Computed values

[r2SCAN+rVV10] Ir(111), with a quarter layer of O in fcc hollows (2×2), C atom (in C4H10AlO; bonded to 3 H and C; C-C 1.52 Å) of reacted AlMe2(OiPr) (split into C4H10AlO (on Ir and O) and CH3 (on O)), coverage 0.98 per nm² (remark: other products may be lower): bond distance R(C–H) = 1.09 Å, z coordinate relative to the highest non-hydrogen atom of the slab without adsorbate = 2.4 Å
[DFT-r2SCAN] amorphous InZnO_x (In/Zn = 1/1), O atom (bonded to 2 In and 1 Zn; 2.81 Å from the defect) at interstitial H (charge -1; as H on metal; nearest metals Zn at 1.7 Å, In at 1.9 Å, Zn at 2.5 Å, Zn at 3.2 Å and In at 3.3 Å) (remark: such values missed their lab check; a learned potential made the glass; usually not the lowest form at this charge): ¹⁷O quadrupolar coupling constant C_Q = 4.83 MHz, quadrupolar asymmetry = 0.70
[HSE06 on r2SCAN geometries] B1 N1 (F4̄3m, no. 216), C_B at the (111) intrinsic stacking fault, defect charge of +1 (remark: not checked against measurements): dopant segregation energy at the site closest to the fault plane, taken from the side of the polar fault with the lower dopant energy, negative values meaning segregation is favored = 0.055 eV, dopant segregation energy at the most favorable site near the fault, taken from the side of the polar fault with the lower dopant energy, negative values meaning segregation is favored = -0.028 eV
[r2SCAN+rVV10//rev-vdW-DF2] H-transfer step from adsorbed CH₃CH₂OH to the Co(0001) surface, CH₃CH₂OH* → CH₃CH₂O* + H* (remark: not checked against measurements): ΔE_rxn (species adsorbed separately) = -1.09 eV